Simulation summary

We ran r2SCAN+rVV10 on B at the Cd position in zinc-blende CdTe in F-43m and found that its boron Bader net charge at a total defect charge of +1 is 0.13 e.